According to SCAN, LaTaN2O (Fmmm, #69) has a hole mass (harmonic mean over directions) of 0.306 m_e. At the DFT (LDA) level, layered hexagonal MgMoN2 shows a mean electron effective mass of 0.59 m_e. According to mBJ, HfGeO4 (Cmmm, #65) has a calculated band gap of 3.5 eV. At the DFT (LDA) level, CaMgAg2Al2 (P-3m1, #164) shows a calculated band gap of 0.0 eV. According to DFT-PBEsol, Mn2Ir3Zn (P4/mmm, #123) (remark: not the ground state) has a net magnetic moment of 0.3 μB/atom. At the MS-PBEl level, PbSnZnS3 (I4mm, #107) shows a volume of 24 Å³/atom. According to DFT-HSE06, Ta2Mn (I4/mmm, #139) has an elastic Debye temperature of 402.9 K. According to TM, Mo4RhPt (F-43m) has a formation energy of 0.2 eV/atom. According to DFT-r2SCAN, PtAuO2 (P2/m) (-2% uniaxial strain along [001]) has a lattice constant a of 6.063 Å, a lattice constant b of 3.114 Å, a lattice constant c of 6.097 Å, a density of 12.45 g/cm³, a mean distance to the nearest neighbour of 2.089 Å and a shortest distance from Au to its first shell of neighbours of 1.993 Å. At the DFT-PBEsol level, Ti2CoAl4 (Cm, #8) shows a volume of 15 Å³/atom. At the PBEsol+DMFT level, Hf2CoPd3Ge3 (Amm2, #38) (on the lattice of Ti2CoPd3Ge3) shows a largest lasting moment of a d shell in the paramagnet of 0.523 μB, a largest instantaneous moment of a d shell of 1.455 μB and a mass enhancement of the quasiparticles of 1.357. At the rev-vdW-DF2 level, P2Te2S (R-3m) shows a volume of 23 Å³/atom.